formula, system, theory, remark, result
underdense amorphous InGaZnO4 of density 5.53 g/cm³, "O atom (bonded to 2 In, 1 Ga and 1 Zn at 1.89 to 2.26 Å), defect-free, quenched sample 8", r²SCAN, "such values missed their lab check; a learned potential made the glass; the sign means little, as η is near 1", electric quadrupole coupling constant C_Q of the O-17 nucleus 2.80 MHz; asymmetry parameter η of the electric field gradient tensor 0.91
α-quartz silicon(IV) oxide, "interstitial O adjacent to C at the Si position, charge +1, spin 1/2, about C1 symmetry, nucleus: Si with 4 O at 1.61 to 1.62 Å, 3.75 Å from the atom with the most spin", PBEsol on HSE06 geometries, the isotropic part lacks core polarization, ²⁹Si isotropic hyperfine coupling constant -0.70 MHz; silicon-29 dipolar hyperfine coupling constant (A∥ − A_iso)/2 -0.29 MHz